amorphous InGaZnO4 (cooled at 270 K/ps), O atom (neighbours Zn at 2.00 Å (which has 4 O), In at 2.04 Å (5 O), Ga at 2.04 Å (5 O), In at 2.33 Å (5 O); 2.92 Å from the defect) at an O vacancy (charge 0; the missing O was bonded to 2 In and 2 Zn; nearest metals Zn at 1.7 Å, In at 1.9 Å, In at 2.1 Å, Zn at 2.6 Å and Zn at 3.2 Å) by HSE06 ΔSCF on r²SCAN geometries (remark: not checked against measurements; a learned potential made the glass) → ΔEB(O 1s) with respect to the pristine-film O average -0.39 eV